Calculated properties

Within GGA-PBEsol, the (11-20) surface of CeAl2Ge2 in P-3m1 (8.5 Å film) (remark: doubtful) is found to have a spin polarisation near the Fermi level of 61.44 %.

Within r²SCAN, a neutral vacant Ag site (Va$_{\mathrm{Ag}}$) (site 2 of 2) in Ag$_3$Ni$_3$TeO$_8$ in C2/m (periodic cell with 30 atoms) (remark: doubtful: the average over energy may be far from the value at the Fermi level itself, and can even change the other way) is found to have a spin polarisation near the Fermi level of 88.70 %.

Within r2SCAN+D3(BJ), a two-dimensional (2D) nanosheet of Zr$_2$VSe$_6$ in R$\bar{3}$ (layer count 1) is found to have a spin polarisation near the Fermi level of 76.20 % and a maximum local spin moment of 1.411 Bohr magnetons.

Within r²SCAN, Mn replacing Cu (Mn$_{\mathrm{Cu}}$) (site 6 of 7) in Ni$_5$Cu$_7$ in P3m1 (14.3% Mn substitution) (remark: doubtful) is found to have a spin polarisation near the Fermi level of -53.40 %.

W replacing Cr (W$_{\mathrm{Cr}}$) in CrMn$_2$Ni in P4/mmm (substitution level 1/8) was studied in optB88-vdW (remark: doubtful: the average over energy may be far from the value at the Fermi level itself, and can even change the other way), where its spin polarisation near the Fermi level equals -30.60 %.

The (110) surface of Y2CoAg in P4/mmm (7.1 Å film) was studied in r²SCAN, where its spin polarisation near the Fermi level equals -19.24 % and its maximum local spin moment equals 1.413 Bohr magnetons.

Cl replacing O (Cl$_{\mathrm{O}}$) in corundum-type V$_2$O$_3$ in R$\bar{3}$c (substitution level 1/24) was studied in HSE, where its spin polarisation near the Fermi level equals 99.95 %, its net μ$_{spin}$ per cell equals 33 Bohr magnetons and its maximum local spin moment equals 1.728 Bohr magnetons.

Sc$_5$CoAg$_4$(110) surface in P4/mmm (film thickness 4.6 Å) was studied in r²SCAN (remark: doubtful), where its spin polarisation near the Fermi level equals -10.57 %.